Relaxed structures from a DFT study of Tl on Si's site at the 30° Shockley partial in Si (Fd-3m)

They can include metastable forms and reference structures, such as a clean host or a free molecule. Learned potentials proposed many of the starting structures, and made any amorphous part.

The defect in the dipole's cell (Si575Tl, charge +1), relaxed in r2SCAN:
576
Lattice="20.5541 -18.8822 0.9265 19.5229 18.8822 -0.7957 0 0 15.3992" pbc="T T T"
Si 11.992 9.027 -0.316
Si 27.566 9.829 -0.266
Si 16.499 5.887 -0.151
Si 25.384 6.671 -0.173
Si 25.362 9.021 -0.184
Si 14.233 9.801 -0.2
Si 14.261 12.166 -0.177
Si 16.55 3.531 -0.083
Si 23.228 3.529 -0.067
Si 23.173 5.883 -0.123
Si 18.725 6.666 -0.123
Si 18.706 9.024 -0.14
Si 20.93 9.805 -0.137
Si 20.939 12.163 -0.109
Si 16.501 12.948 -0.118
Si 23.158 12.95 -0.136
Si 23.195 15.307 -0.07
Si 21.018 2.741 -0.043
Si 16.568 15.309 -0.041
Si 18.807 16.104 -0.019
Si 12.379 -0.41 0.14
Si 18.914 -0.397 0.084
Si 14.55 0.39 0.069
Si 21.121 0.386 0.065
Si 12.422 -2.777 0.266
Si 25.752 -2.753 0.262
Si 28.082 -6.67 0.409
Si 10.288 -6.034 0.435
Si 10.283 -3.725 0.434
Si 30.32 -5.851 0.514
Si 30.315 -3.467 0.458
Si 8.046 -6.722 0.552
Si 5.878 -2.769 0.665
Si 32.589 -2.727 0.823
Si 5.958 -0.389 0.842
Si 3.794 0.412 0.934
Si 39.564 -0.411 1.06
Si 37.374 0.4 1.119
Si 4.066 2.766 1.161
Si 6.333 3.532 1.241
Si 32.81 -0.383 1.26
Si 6.378 5.895 1.32
Si 33.115 3.603 1.434
Si 33.133 5.945 1.481
Si 8.627 6.646 1.52
Si 28.687 6.752 1.63
Si 28.68 9.082 1.643
Si 10.876 9.835 1.583
Si 9.188 -0.623 1.712
Si 10.95 2.695 1.68
Si 30.902 2.881 1.66
Si 13.136 5.879 1.681
Si 26.501 5.901 1.747
Si 15.358 9.025 1.737
Si 24.253 9.801 1.749
Si 13.173 3.516 1.763
Si 26.545 3.546 1.8
Si 19.842 5.881 1.811
Si 15.367 6.663 1.76
Si 22.059 6.664 1.802
Si 22.037 9.018 1.786
Si 17.589 9.806 1.781
Si 17.608 12.166 1.809
Si 24.254 12.151 1.772
Si 19.837 12.951 1.824
Si 17.679 2.744 1.865
Si 24.344 2.746 1.863
Si 19.896 3.526 1.871
Si 19.895 15.31 1.898
Si 22.117 16.107 1.879
Si 15.594 -0.398 2.043
Si 22.25 -0.402 1.995
Si 28.818 -0.386 1.969
Si 11.247 0.37 2.037
Si 17.8 0.391 2.006
Si 24.447 0.39 1.969
Si 17.967 -16.115 2.098
Si 20.191 -15.318 2.075
Si 20.174 -3.537 2.117
Si 15.725 -2.752 2.13
Si 22.391 -2.755 2.125
Si 20.242 -12.961 2.153
Si 15.821 -12.159 2.205
Si 22.471 -12.178 2.169
Si 15.822 -9.809 2.232
Si 22.487 -9.818 2.2
Si 18.037 -9.027 2.195
Si 24.719 -9.041 2.247
Si 18.014 -6.673 2.183
Si 24.707 -6.68 2.227
Si 13.57 -5.902 2.244
Si 20.231 -5.892 2.174
Si 13.526 -3.55 2.193
Si 26.897 -3.531 2.228
Si 26.938 -5.894 2.307
Si 9.17 -2.881 2.325
Si 29.122 -2.712 2.314
Si 30.882 0.616 2.257
Si 29.2 -9.855 2.406
Si 11.387 -9.06 2.351
Si 11.375 -6.723 2.372
Si 31.449 -6.667 2.469
Si 6.941 -5.951 2.495
Si 6.961 -3.613 2.541
Si 33.698 -5.911 2.659
Si 33.741 -3.545 2.733
Si 7.261 0.369 2.692
Si 36.011 -2.777 2.809
Si 2.727 -0.406 2.849
Si 0.538 0.401 2.902
Si 36.291 -0.423 3.024
Si 34.121 0.38 3.111
Si 7.479 2.708 3.149
Si 34.199 2.76 3.31
Si 32.028 6.714 3.426
Si 9.748 3.434 3.537
Si 9.753 5.824 3.479
Si 29.785 6.03 3.549
Si 11.993 9.026 3.535
Si 29.793 3.72 3.554
Si 11.988 6.647 3.58
Si 14.231 9.809 3.648
Si 27.574 9.831 3.591
Si 14.317 2.737 3.73
Si 27.653 2.769 3.725
Si 16.495 5.881 3.701
Si 23.178 5.885 3.727
Si 18.72 6.664 3.728
Si 25.389 6.678 3.678
Si 18.706 9.022 3.709
Si 25.365 9.029 3.666
Si 20.93 9.807 3.713
Si 14.253 12.178 3.671
Si 20.946 12.165 3.739
Si 16.495 12.951 3.734
Si 23.167 12.952 3.712
Si 21.023 2.743 3.807
Si 16.544 3.524 3.77
Si 23.231 3.531 3.784
Si 16.55 15.311 3.812
Si 23.22 15.31 3.777
Si 18.79 16.104 3.831
Si 18.943 -0.396 3.926
Si 25.521 -0.399 3.927
Si 21.142 0.389 3.911
Si 27.698 0.4 3.867
Si 21.279 -16.114 3.996
Si 16.882 -15.315 4.043
Si 23.519 -15.319 4.018
Si 19.054 -2.751 4.032
Si 12.226 -0.426 4.048
Si 14.438 0.387 3.951
Si 16.918 -12.958 4.114
Si 23.578 -12.96 4.097
Si 19.137 -12.173 4.086
Si 19.146 -9.815 4.117
Si 21.369 -9.034 4.121
Si 21.35 -6.676 4.107
Si 16.901 -5.893 4.108
Si 23.576 -5.899 4.136
Si 16.846 -3.54 4.055
Si 23.522 -3.542 4.072
Si 12.415 -2.772 4.123
Si 25.743 -2.747 4.115
Si 25.82 -12.186 4.162
Si 12.508 -9.835 4.246
Si 25.845 -9.819 4.185
Si 14.713 -9.03 4.166
Si 14.691 -6.68 4.157
Si 28.085 -9.041 4.303
Si 28.092 -6.661 4.257
Si 10.244 -5.91 4.293
Si 10.224 -3.55 4.298
Si 30.343 -3.456 4.298
Si 8.04 -6.709 4.409
Si 30.331 -5.844 4.355
Si 5.92 -2.787 4.508
Si 6.138 -0.426 4.628
Si 32.63 -2.739 4.655
Si 3.932 0.396 4.736
Si 30.935 0.613 4.725
Si 39.507 -0.41 4.94
Si 32.992 -0.407 5.011
Si 37.316 0.396 5.001
Si 4.085 2.758 5.001
Si 6.347 3.522 5.074
Si 6.387 5.89 5.161
Si 33.135 3.609 5.256
Si 33.14 5.947 5.328
Si 30.932 2.868 5.383
Si 8.632 6.647 5.365
Si 10.875 9.84 5.432
Si 10.922 2.682 5.546
Si 13.126 5.869 5.535
Si 28.692 6.735 5.506
Si 28.683 9.07 5.503
Si 13.158 3.501 5.618
Si 26.542 3.547 5.65
Si 26.499 5.901 5.598
Si 15.361 6.657 5.609
Si 15.356 9.019 5.582
Si 22.035 9.018 5.636
Si 17.588 9.803 5.63
Si 24.251 9.799 5.601
Si 24.248 12.148 5.628
Si 28.99 -0.356 5.716
Si 17.683 2.745 5.712
Si 24.344 2.746 5.716
Si 19.899 3.528 5.72
Si 19.843 5.883 5.66
Si 22.06 6.665 5.65
Si 17.611 12.163 5.655
Si 19.84 12.95 5.67
Si 19.897 15.309 5.738
Si 22.124 16.109 5.717
Si 17.822 0.393 5.832
Si 24.433 0.391 5.841
Si 20.184 -15.317 5.932
Si 15.627 -0.4 5.851
Si 22.239 -0.402 5.859
Si 17.959 -16.118 5.954
Si 20.238 -12.959 6.005
Si 22.468 -12.172 6.021
Si 22.489 -9.812 6.05
Si 18.039 -9.026 6.046
Si 18.013 -6.673 6.036
Si 20.23 -5.892 6.025
Si 13.532 -3.555 6.042
Si 20.174 -3.537 5.969
Si 15.729 -2.754 5.972
Si 22.389 -2.755 5.977
Si 11.09 0.351 5.987
Si 15.826 -12.155 6.052
Si 15.823 -9.806 6.082
Si 24.722 -9.033 6.098
Si 24.716 -6.669 6.075
Si 13.575 -5.908 6.086
Si 26.919 -3.511 6.072
Si 29.157 -2.69 6.146
Si 11.388 -9.067 6.175
Si 11.378 -6.73 6.172
Si 26.951 -5.879 6.152
Si 29.202 -9.853 6.253
Si 31.446 -6.66 6.32
Si 9.144 -2.87 6.304
Si 6.931 -5.947 6.354
Si 6.942 -3.612 6.423
Si 33.694 -5.906 6.515
Si 33.736 -3.539 6.597
Si 2.79 -0.405 6.645
Si 7.092 0.398 6.646
Si 35.999 -2.77 6.669
Si 0.599 0.4 6.707
Si 36.188 -0.407 6.909
Si 9.142 -0.618 6.958
Si 33.988 0.411 7.006
Si 7.449 2.726 7.02
Si 34.166 2.775 7.164
Si 9.745 5.83 7.332
Si 32.03 6.715 7.275
Si 9.732 3.443 7.393
Si 29.849 3.57 7.379
Si 29.823 5.924 7.383
Si 11.983 6.649 7.431
Si 11.991 9.029 7.383
Si 27.564 9.835 7.433
Si 16.498 5.888 7.55
Si 25.385 6.669 7.53
Si 25.362 9.02 7.516
Si 14.233 9.801 7.494
Si 14.261 12.166 7.512
Si 14.329 2.737 7.576
Si 27.665 2.765 7.565
Si 16.549 3.531 7.617
Si 23.23 3.53 7.635
Si 23.173 5.884 7.577
Si 18.724 6.667 7.578
Si 18.705 9.025 7.561
Si 20.929 9.806 7.565
Si 20.938 12.164 7.592
Si 16.5 12.949 7.579
Si 23.157 12.951 7.565
Si 23.193 15.308 7.631
Si 25.626 -0.394 7.733
Si 27.837 0.415 7.65
Si 21.02 2.741 7.657
Si 16.562 15.309 7.655
Si 18.804 16.105 7.675
Si 21.292 -16.115 7.838
Si 12.376 -0.409 7.841
Si 18.913 -0.397 7.786
Si 14.548 0.39 7.771
Si 21.119 0.386 7.767
Si 16.864 -15.319 7.896
Si 23.53 -15.321 7.858
Si 23.584 -12.962 7.94
Si 19.133 -12.174 7.937
Si 16.839 -3.536 7.906
Si 23.534 -3.535 7.917
Si 19.047 -2.751 7.882
Si 16.912 -12.96 7.964
Si 25.826 -12.191 8.006
Si 19.147 -9.816 7.966
Si 25.847 -9.822 8.032
Si 14.708 -9.033 8.017
Si 21.371 -9.032 7.971
Si 14.682 -6.682 8.01
Si 21.356 -6.674 7.955
Si 16.893 -5.891 7.959
Si 23.583 -5.893 7.983
Si 12.422 -2.777 7.966
Si 25.759 -2.744 7.959
Si 12.495 -9.82 8.096
Si 28.09 -6.66 8.106
Si 10.288 -6.033 8.134
Si 10.283 -3.724 8.135
Si 28.085 -9.041 8.15
Si 30.325 -5.837 8.207
Si 30.331 -3.446 8.153
Si 8.045 -6.717 8.251
Si 5.876 -2.767 8.367
Si 32.609 -2.73 8.52
Si 5.954 -0.387 8.543
Si 3.789 0.413 8.634
Si 39.576 -0.41 8.751
Si 37.392 0.398 8.795
Si 32.867 -0.39 8.922
Si 4.065 2.766 8.861
Si 6.332 3.532 8.94
Si 6.377 5.896 9.019
Si 33.116 3.6 9.129
Si 33.137 5.941 9.181
Si 8.626 6.648 9.219
Si 30.907 2.871 9.329
Si 28.697 6.735 9.305
Si 28.684 9.069 9.328
Si 10.874 9.84 9.282
Si 9.185 -0.622 9.414
Si 10.949 2.695 9.38
Si 13.134 5.88 9.381
Si 26.509 5.893 9.443
Si 15.356 9.028 9.436
Si 24.253 9.8 9.449
Si 13.172 3.517 9.463
Si 26.562 3.536 9.504
Si 19.842 5.882 9.511
Si 15.366 6.666 9.459
Si 22.06 6.663 9.502
Si 22.037 9.018 9.487
Si 17.587 9.808 9.482
Si 17.605 12.169 9.51
Si 24.253 12.15 9.472
Si 19.834 12.953 9.524
Si 28.86 -0.375 9.637
Si 24.479 0.389 9.647
Si 17.679 2.745 9.565
Si 24.357 2.744 9.559
Si 19.898 3.526 9.571
Si 19.888 15.311 9.597
Si 22.112 16.108 9.578
Si 15.594 -0.398 9.743
Si 22.272 -0.4 9.684
Si 11.245 0.37 9.738
Si 17.8 0.391 9.706
Si 17.966 -16.116 9.795
Si 20.19 -15.318 9.775
Si 20.177 -3.534 9.814
Si 15.725 -2.753 9.829
Si 22.396 -2.754 9.82
Si 30.939 0.602 9.801
Si 20.244 -12.961 9.851
Si 15.823 -12.159 9.904
Si 22.472 -12.177 9.867
Si 15.823 -9.808 9.931
Si 22.489 -9.817 9.898
Si 18.039 -9.026 9.893
Si 24.721 -9.039 9.945
Si 18.016 -6.672 9.881
Si 24.711 -6.676 9.924
Si 13.571 -5.903 9.943
Si 20.234 -5.89 9.871
Si 13.526 -3.55 9.893
Si 26.908 -3.524 9.922
Si 11.388 -9.063 10.049
Si 26.943 -5.888 10.004
Si 9.169 -2.881 10.025
Si 29.134 -2.7 10.009
Si 29.2 -9.853 10.103
Si 11.375 -6.725 10.07
Si 31.446 -6.66 10.168
Si 6.941 -5.952 10.197
Si 6.96 -3.613 10.242
Si 33.701 -5.924 10.353
Si 33.754 -3.565 10.425
Si 7.257 0.37 10.393
Si 36.015 -2.773 10.509
Si 2.722 -0.405 10.552
Si 0.532 0.399 10.604
Si 36.33 -0.421 10.706
Si 34.163 0.374 10.783
Si 7.478 2.709 10.849
Si 34.186 2.755 11.015
Si 32.03 6.714 11.125
Si 9.747 3.435 11.236
Si 29.805 3.722 11.24
Si 9.752 5.825 11.178
Si 29.784 6.029 11.231
Si 11.991 9.029 11.234
Si 11.987 6.649 11.279
Si 14.23 9.81 11.35
Si 27.581 9.817 11.284
Si 14.316 2.737 11.429
Si 27.669 2.755 11.433
Si 16.494 5.883 11.4
Si 23.184 5.882 11.424
Si 18.72 6.664 11.428
Si 25.396 6.673 11.374
Si 18.705 9.023 11.409
Si 25.368 9.025 11.364
Si 20.929 9.807 11.413
Si 14.251 12.179 11.375
Si 20.944 12.166 11.439
Si 16.491 12.953 11.436
Si 23.166 12.951 11.412
Si 21.028 2.743 11.504
Si 16.543 3.525 11.469
Si 23.239 3.526 11.48
Si 16.546 15.315 11.516
Si 23.217 15.31 11.475
Si 18.786 16.106 11.534
Si 18.953 -0.395 11.622
Si 25.538 -0.404 11.613
Si 21.159 0.388 11.603
Si 27.73 0.382 11.566
Si 21.277 -16.115 11.695
Si 16.871 -15.32 11.742
Si 23.518 -15.321 11.718
Si 19.058 -2.749 11.729
Si 12.225 -0.427 11.747
Si 14.438 0.387 11.651
Si 16.919 -12.959 11.812
Si 23.577 -12.961 11.796
Si 19.138 -12.173 11.784
Si 19.147 -9.814 11.815
Si 21.37 -9.034 11.819
Si 21.35 -6.675 11.805
Si 16.904 -5.891 11.806
Si 23.577 -5.9 11.833
Si 16.848 -3.537 11.754
Si 23.524 -3.541 11.767
Si 12.415 -2.773 11.823
Si 25.748 -2.754 11.811
Si 25.819 -12.187 11.861
Si 12.509 -9.835 11.944
Si 25.843 -9.82 11.884
Si 14.715 -9.028 11.865
Si 14.693 -6.678 11.856
Si 28.084 -9.042 12.001
Si 28.09 -6.663 11.956
Si 10.245 -5.913 11.991
Si 10.224 -3.552 11.997
Si 30.338 -3.444 12.002
Si 8.044 -6.72 12.105
Si 30.327 -5.835 12.057
Si 5.918 -2.788 12.208
Si 6.135 -0.427 12.33
Si 32.656 -2.789 12.359
Si 3.928 0.394 12.438
Tl 30.952 0.571 12.519
Si 39.5 -0.408 12.648
Si 33.227 -0.543 12.695
Si 37.303 0.392 12.711
Si 4.085 2.758 12.701
Si 6.347 3.522 12.774
Si 6.386 5.889 12.86
Si 33.141 3.647 12.96
Si 33.163 5.974 13.028
Si 30.92 3.03 13.14
Si 8.631 6.646 13.065
Si 10.873 9.839 13.132
Si 10.922 2.682 13.245
Si 13.126 5.869 13.234
Si 28.7 6.723 13.204
Si 28.686 9.06 13.202
Si 13.158 3.502 13.317
Si 26.547 3.545 13.346
Si 26.502 5.899 13.298
Si 15.36 6.658 13.309
Si 22.062 6.662 13.347
Si 15.355 9.022 13.284
Si 22.037 9.017 13.334
Si 17.588 9.803 13.33
Si 24.253 9.797 13.298
Si 24.249 12.147 13.326
Si 17.684 2.746 13.41
Si 24.347 2.744 13.416
Si 19.901 3.526 13.417
Si 19.845 5.882 13.358
Si 17.61 12.164 13.355
Si 19.839 12.951 13.37
Si 19.896 15.31 13.439
Si 22.123 16.108 13.417
Si 28.829 -0.457 13.515
Si 15.63 -0.399 13.548
Si 17.827 0.392 13.527
Si 24.451 0.388 13.535
Si 20.178 -15.321 13.631
Si 22.249 -0.4 13.557
Si 17.952 -16.119 13.653
Si 20.235 -12.963 13.705
Si 22.463 -12.18 13.721
Si 15.843 -12.133 13.749
Si 22.481 -9.821 13.749
Si 18.047 -9.016 13.745
Si 18.018 -6.664 13.735
Si 20.236 -5.887 13.724
Si 13.532 -3.555 13.741
Si 20.177 -3.532 13.668
Si 15.731 -2.754 13.671
Si 22.395 -2.754 13.675
Si 11.09 0.351 13.686
Si 15.833 -9.79 13.782
Si 24.713 -9.049 13.797
Si 24.699 -6.69 13.774
Si 13.576 -5.908 13.785
Si 26.887 -3.559 13.773
Si 11.389 -9.068 13.874
Si 11.378 -6.731 13.871
Si 26.929 -5.914 13.853
Si 29.112 -2.756 13.864
Si 29.2 -9.854 13.953
Si 31.441 -6.661 14.021
Si 9.144 -2.872 14.003
Si 6.935 -5.954 14.051
Si 6.943 -3.618 14.121
Si 33.691 -5.916 14.227
Si 33.742 -3.552 14.316
Si 2.785 -0.405 14.349
Si 7.094 0.398 14.344
Si 35.998 -2.77 14.38
Si 0.591 0.399 14.415
Si 36.173 -0.407 14.631
Si 9.143 -0.619 14.657
Si 33.956 0.408 14.731
Si 7.45 2.726 14.719
Si 34.154 2.776 14.863
Si 9.745 5.83 15.032
Si 32.03 6.72 14.975
Si 9.733 3.443 15.092
Si 29.828 3.611 15.123
Si 29.812 5.953 15.117
Si 11.983 6.648 15.13
Si 14.33 2.737 15.275
Si 27.654 2.766 15.27
Si 27.779 0.412 15.399
Si 21.29 -16.115 15.537
Si 25.583 -0.4 15.47
Si 16.857 -15.322 15.595
Si 23.529 -15.323 15.558
Si 23.582 -12.964 15.64
Si 19.132 -12.176 15.638
Si 16.84 -3.535 15.606
Si 23.526 -3.54 15.62
Si 19.05 -2.75 15.581
Si 16.91 -12.96 15.664
Si 25.824 -12.195 15.706
Si 19.145 -9.816 15.667
Si 25.843 -9.827 15.733
Si 14.709 -9.029 15.717
Si 21.369 -9.035 15.672
Si 14.682 -6.679 15.71
Si 21.352 -6.676 15.657
Si 16.894 -5.89 15.659
Si 23.578 -5.899 15.685
Si 12.495 -9.816 15.797
Si 28.082 -9.048 15.852
